{"formula": "LaLiIn5", "sg": "P4/mmm", "xc": "hybrid DFT (HSE06)", "lowest zone-centre optic mode frequency (negative when imaginary) [cm⁻¹]": 56.71}
{"formula": "C2H10N2OTe3W", "sg": "P21/c", "xc": "rVV10", "lowest zone-centre optic mode frequency (negative when imaginary) [cm⁻¹]": 27.05}
{"formula": "Nb2GeAs3", "sg": "P-4m2", "xc": "PET-MAD-S 1.6 (machine-learned potential)", "lowest zone-centre optic mode frequency (negative when imaginary) [cm⁻¹]": 107.2}
{"formula": "HfPd2Cu", "sg": "I4/mmm", "xc": "PET-MAD-S 1.6 (machine-learned potential)", "lowest zone-centre optic mode frequency (negative when imaginary) [cm⁻¹]": 129.5}
{"formula": "NiRhTe", "sg": "F-43m", "xc": "SOGGA", "lowest zone-centre optic mode frequency (negative when imaginary) [cm⁻¹]": 155.5}
{"formula": "Ba5Mg", "sg": "C2/m", "xc": "DFT (PBEsol)", "lowest zone-centre optic mode frequency (negative when imaginary) [cm⁻¹]": 34.44}
{"formula": "Rb3VTe4", "sg": "I-43m", "xc": "PET-OMAD-S (machine-learned potential)", "lowest zone-centre optic mode frequency (negative when imaginary) [cm⁻¹]": 38.35}
{"formula": "CaCoCu4O6", "sg": "Pmm2", "xc": "PET-OMat-S (machine-learned potential)", "lowest zone-centre optic mode frequency (negative when imaginary) [cm⁻¹]": 67.96}
{"formula": "ordered CoS0.25Se0.5Te0.25", "sg": "C222", "xc": "PET-OMat-S (machine-learned potential)", "lowest zone-centre optic mode frequency (negative when imaginary) [cm⁻¹]": -92.03}
{"formula": "Zr7Rh6", "sg": "R-3m", "xc": "MACE-MPA-0 (machine-learned potential)", "lowest zone-centre optic mode frequency (negative when imaginary) [cm⁻¹]": 60.12}
{"formula": "SrPb3Ti4O12", "sg": "Amm2", "xc": "MACE-MPA-0+D3(BJ) (machine-learned potential)", "lowest zone-centre optic mode frequency (negative when imaginary) [cm⁻¹]": 50.07}
{"formula": "CuInBr4", "sg": "I-4", "xc": "AM05", "lowest zone-centre optic mode frequency (negative when imaginary) [cm⁻¹]": 33.45}
{"formula": "InBAsSb", "sg": "P4/mmm", "xc": "DFT (PBEsol)", "lowest zone-centre optic mode frequency (negative when imaginary) [cm⁻¹]": -321.2}
{"formula": "TlYbO2", "sg": "R-3m", "xc": "MACE-MPA-0 (machine-learned potential)", "remark": "doubtful: it relaxed to a cell whose proportions differ from the given one's by over 8%", "lowest zone-centre optic mode frequency (negative when imaginary) [cm⁻¹]": 57.74}
{"formula": "MnIn2", "sg": "P4/mmm", "xc": "PET-OMat-S (machine-learned potential)", "lowest zone-centre optic mode frequency (negative when imaginary) [cm⁻¹]": 78.26}
{"formula": "GaAl6BN8", "sg": "P3m1", "xc": "PET-OMat-S (machine-learned potential)", "lowest zone-centre optic mode frequency (negative when imaginary) [cm⁻¹]": 84.36}
{"formula": "HfPdAg", "sg": "I4mm", "xc": "MACE-MPA-0 (machine-learned potential)", "lowest zone-centre optic mode frequency (negative when imaginary) [cm⁻¹]": 116.7}
{"formula": "SnGe8Si3", "sg": "P3m1", "xc": "GFN1-xTB (tight binding)", "lowest zone-centre optic mode frequency (negative when imaginary) [cm⁻¹]": 26.17}
{"formula": "Ta2Mn", "sg": "I4/mmm", "xc": "hybrid DFT (HSE06)", "lowest zone-centre optic mode frequency (negative when imaginary) [cm⁻¹]": 149.8}
{"formula": "Sr4AuHg3", "sg": "Pmm2", "xc": "DFT (PBEsol)", "remark": "doubtful: it relaxed to a cell whose proportions differ from the given one's by over 8%", "lowest zone-centre optic mode frequency (negative when imaginary) [cm⁻¹]": 27.20}
{"formula": "BaMgZnBi2", "sg": "Cmc21", "xc": "MACE-MPA-0 (machine-learned potential)", "lowest zone-centre optic mode frequency (negative when imaginary) [cm⁻¹]": 31.36}
{"formula": "NiZnCl6", "sg": "R-3", "xc": "SevenNet-0 (machine-learned potential)", "lowest zone-centre optic mode frequency (negative when imaginary) [cm⁻¹]": 66.15}
{"formula": "AuAlSiO4", "sg": "I-4", "xc": "SevenNet-0+D3(BJ) (machine-learned potential)", "lowest zone-centre optic mode frequency (negative when imaginary) [cm⁻¹]": -41.57}
{"formula": "CoAg8", "sg": "I4/mmm", "xc": "PET-OMat-S (machine-learned potential)", "lowest zone-centre optic mode frequency (negative when imaginary) [cm⁻¹]": 77.68}
{"formula": "C34H42N6NiS4", "sg": "P-1", "xc": "rVV10", "remark": "doubtful: the cell isn't fully relaxed", "lowest zone-centre optic mode frequency (negative when imaginary) [cm⁻¹]": 34.73}
{"formula": "MgSc2Rh", "sg": "P4/mmm", "xc": "DFT (PBEsol)", "lowest zone-centre optic mode frequency (negative when imaginary) [cm⁻¹]": 126.6}
{"formula": "ordered In0.5Ga0.5As", "sg": "P3m1", "case": "lattice parameters set to InGaSb2 values", "xc": "PET-OMat-S (machine-learned potential)", "lowest zone-centre optic mode frequency (negative when imaginary) [cm⁻¹]": 53.46}
{"formula": "V7Ru", "sg": "I4/mmm", "xc": "MACE-MPA-0 (machine-learned potential)", "lowest zone-centre optic mode frequency (negative when imaginary) [cm⁻¹]": 157.8}
{"formula": "Na2PtS2", "sg": "Immm", "xc": "PET-OMAD-S+D3(BJ) (machine-learned potential)", "lowest zone-centre optic mode frequency (negative when imaginary) [cm⁻¹]": 96.39}
{"formula": "MgFeIr2", "sg": "Fm-3m", "xc": "DFT (PBEsol)", "lowest zone-centre optic mode frequency (negative when imaginary) [cm⁻¹]": 145.8}
{"formula": "LiAgCrO4", "sg": "I-4", "xc": "DFT (PBEsol)", "lowest zone-centre optic mode frequency (negative when imaginary) [cm⁻¹]": 84.93, "ε∞ (isotropic average)": 4.584, "mean long-wavelength refractive index": 2.141}
{"formula": "C6H14Fe2N4O4Se2", "sg": "P-1", "xc": "rVV10", "lowest zone-centre optic mode frequency (negative when imaginary) [cm⁻¹]": 42.35}